Simulation summary

Q: What does DFT-r2SCAN give for carbon impurity at the Σ5 (310)[001] symmetric tilt boundary in fcc iridium (interstitial occupancy, solute areal density of 4.28×10¹⁴ cm⁻²)?
A: The shortest C-Ir distance is 1.94 Å, the Bader charge of the C solute is -0.61 e and the expansion normal to the boundary, relative to the clean one is 0.18 Å.